We ran DFT (r2SCAN) on a neutral tantalum-site vacancy (VTa) (8-fold site) in TaRu$_2$RhAl$_2$ intermetallic (P4mm, no. 99) (48-atom supercell) and found that its mean outward shift of the defect site's first shell of neighbours is -0.026 Å and its largest shift of a host atom is 0.129 Å.
We ran DFT (r2SCAN) on a neutral silver-site vacancy (VAg) (next to 4 Ag and 4 Zn) in La$_3$Ag$_3$Zn$_8$ intermetallic (C2/m, no. 12) (28-atom supercell) and found that its mean outward shift of the defect site's first shell of neighbours is -0.009 Å and its largest shift of a host atom is 0.067 Å.
When a neutral Al vacancy in CaAlB3O7 (Cmme) (48-atom cell) is calculated with DFT (r2SCAN), the mean outward shift of the defect site's first shell of neighbours is 0.145 Å and the largest shift of a host atom is 0.247 Å.
When a neutral copper-on-platinum antisite (CuPt) (site 3 of 3) in Pt$_5$Cu$_7$ intermetallic (C2/m, no. 12) (36-atom supercell) is calculated with DFT (r2SCAN), the mean outward shift of the defect site's first shell of neighbours is -0.036 Å and the largest shift of a host atom is 0.064 Å.
We ran DFT (r2SCAN) on a neutral cobalt-site vacancy (VCo) in cobalt silicide CoSi$_4$ (P3$_1$21, no. 152) (30-atom supercell) and found that its mean outward shift of the defect site's first shell of neighbours is -0.058 Å and its largest shift of a host atom is 0.465 Å.
When a neutral palladium-on-selenium antisite (PdSe) in yttrium palladium selenide YPd$_3$Se$_4$ (Pm-3n, no. 223) (32-atom supercell) is calculated with DFT (r2SCAN), the mean outward shift of the defect site's first shell of neighbours is 0.078 Å and the largest shift of a host atom is 0.110 Å.
We ran DFT (r2SCAN) on a neutral Zn vacancy (next to 4 S) in Zn3S2Se (P3m1) (24-atom cell) and found that its mean outward shift of the defect site's first shell of neighbours is -0.017 Å and its largest shift of a host atom is 0.093 Å.
When a neutral gallium-on-aluminum antisite (GaAl) (site 2 of 3) in gallium aluminum arsenide GaAl$_5$As$_6$ (P-4m2, no. 115) (48-atom supercell) is calculated with DFT (r2SCAN), the mean outward shift of the defect site's first shell of neighbours is 0.004 Å and the largest shift of a host atom is 0.005 Å.
When a neutral magnesium-site vacancy (VMg) in magnesium zinc selenide MgZn$_2$Se$_3$ (I-4m2, no. 119) (30-atom supercell) is calculated with DFT (r2SCAN), the mean outward shift of the defect site's first shell of neighbours is -0.152 Å and the largest shift of a host atom is 0.190 Å.
We ran DFT (r2SCAN) on a neutral platinum-site vacancy (VPt) (next to 4 Mn and 8 Pt) in MnCoPt$_6$ intermetallic (P4/mmm, no. 123) (32-atom supercell) (remark: not the ground state) and found that its mean outward shift of the defect site's first shell of neighbours is -0.045 Å and its largest shift of a host atom is 0.090 Å.
When a neutral yttrium-on-rhodium antisite (YRh) in Y$_2$Rh$_3$Au intermetallic (R-3m, no. 166) (24-atom supercell) is calculated with DFT (r2SCAN), the mean outward shift of the defect site's first shell of neighbours is 0.016 Å and the largest shift of a host atom is 0.178 Å.
We ran DFT (r2SCAN) on a neutral copper-site vacancy (VCu) (14-fold site) in MgCu$_5$Ga$_2$ intermetallic (P4/mmm, no. 123) (32-atom supercell) and found that its mean outward shift of the defect site's first shell of neighbours is -0.041 Å and its largest shift of a host atom is 0.214 Å.
When a neutral H vacancy (next to 1 P) in K2H6CoP2O8 (C2/m) (38-atom cell) is calculated with DFT (r2SCAN), the mean outward shift of the defect site's first shell of neighbours is -0.010 Å and the largest shift of a host atom is 0.065 Å.
When a neutral fluorine-site vacancy (VF) in palladium fluoride PdF$_3$ (R-3c, no. 167) (32-atom supercell) is calculated with DFT (r2SCAN), the mean outward shift of the defect site's first shell of neighbours is -0.091 Å and the largest shift of a host atom is 0.138 Å.
We ran hybrid DFT (HSE06) on a neutral O vacancy (site 2 of 8) in Cd3Ga2HfO8 (Cm) (28-atom cell) and found that its mean outward shift of the defect site's first shell of neighbours is 0.035 Å and its largest shift of a host atom is 0.552 Å.
We ran DFT (r2SCAN) on a neutral barium-site vacancy (VBa) (site 1 of 2) in ordered Ba$_{0.5}$Sr$_{0.25}$Ca$_{0.25}$O (P2/m, no. 10) (32-atom supercell) and found that its mean outward shift of the defect site's first shell of neighbours is 0.296 Å and its largest shift of a host atom is 0.360 Å.
We ran DFT (r2SCAN) on a neutral strontium-site vacancy (VSr) (site 1 of 3) in ordered Ba$_{0.25}$Sr$_{0.75}$ZrO$_3$ (Pm, no. 6) (40-atom supercell) and found that its mean outward shift of the defect site's first shell of neighbours is 0.234 Å and its largest shift of a host atom is 0.474 Å.
We ran DFT (r2SCAN) on a neutral silver-on-nickel antisite (AgNi) (4-fold site) in silver nickel telluride AgNi$_5$Te$_8$ (I-4m2, no. 119) (28-atom supercell) and found that its mean outward shift of the defect site's first shell of neighbours is 0.190 Å and its largest shift of a host atom is 0.194 Å.
We ran DFT (r2SCAN) on a neutral zirconium-on-magnesium antisite (ZrMg) (site 1 of 5) in CaMg$_{14}$Zr intermetallic (P4/mmm, no. 123) (32-atom supercell) and found that its mean outward shift of the defect site's first shell of neighbours is -0.049 Å and its largest shift of a host atom is 0.071 Å.
We ran DFT (r2SCAN) on a neutral zirconium-on-copper antisite (ZrCu) in zirconium copper aluminum silicide Zr$_3$CuAl$_3$Si$_2$ (P31m, no. 157) (54-atom supercell) and found that its mean outward shift of the defect site's first shell of neighbours is 0.170 Å and its largest shift of a host atom is 0.403 Å.
We ran DFT (r2SCAN) on a neutral Sr-on-Co antisite in Sr3CoIrO6 (R-3c) (44-atom cell) and found that its mean outward shift of the defect site's first shell of neighbours is 0.220 Å and its largest shift of a host atom is 0.227 Å.
When a neutral Fe vacancy in MnFeAl2 (Cmcm) (32-atom cell) is calculated with DFT (PBEsol) (remark: doubtful: the result may have an error that comes from the set-up or the analysis), the mean outward shift of the defect site's first shell of neighbours is 0.021 Å.
We ran DFT (r2SCAN) on a neutral germanium-on-copper antisite (GeCu) (site 3 of 4) in copper zinc germanide Cu$_9$Zn$_2$Ge (P4/mmm, no. 123) (48-atom supercell) and found that its mean outward shift of the defect site's first shell of neighbours is 0.035 Å and its largest shift of a host atom is 0.075 Å.
When a neutral silicon-site vacancy (VSi) (site 3 of 4) in ordered Sn$_{0.0625}$Si$_{0.4375}$Ge$_{0.5}$ (Amm2, no. 38) (48-atom supercell) is calculated with DFT (r2SCAN), the mean outward shift of the defect site's first shell of neighbours is -0.161 Å and the largest shift of a host atom is 0.174 Å.